Calculated properties

1. YSc2Hf3CN5 (Cm, no. 8): TM (remark: doubtful: it includes the strain energy of another functional's geometry) formation enthalpy -1.81 eV per atom
2. Sr2P2O7 (C2/m, no. 12): GGA-PBEsol direction-averaged optical dielectric constant 2.727, mean long-wavelength refractive index 1.651
3. ordered Cs0.5Rb0.5Li2Sb (Pmm2, no. 25), neutral Sb monovacancy (V_Sb) (site 2 of 2), 32-atom cell: GGA-PBEsol calculated largest energy gap near the Fermi level 0.396 eV, calculated HOMO-LUMO energy gap ΔEHL 0.000 eV
4. Sc4RuCu2Ga (R-3m, no. 166), neutral Ga monovacancy (V_Ga), 32-atom cell: r2SCAN meta-GGA D(E) averaged from about 0.4 eV below to about 0.4 eV above EF 0.616 states/eV per atom